Simulation summary

HSE06 gives an O DB back-bonded to one Si near SiO$_{2}$/Si(001), structure model 4 (7.4 Å deep in a-SiO$_{2}$, measured from interface 1) (remark: one site in one model; this method missed its lab check) a thermodynamic charge-state transition energy (0/-1) from the top of the silicon valence band of 0.01 eV.